Simulation summary

We ran rev-vdW-DF2 on CuFeI₄ (space group Cm) (-1.5% biaxial strain in the (001) plane) and found that its volume is 29.5 Å³ per atom.

We ran RPBE+D3 on Li2AuAgSn2 (space group P-6m2) (+2% biaxial strain in the (0001) plane) and found that its volume is 20.5 Å³ per atom.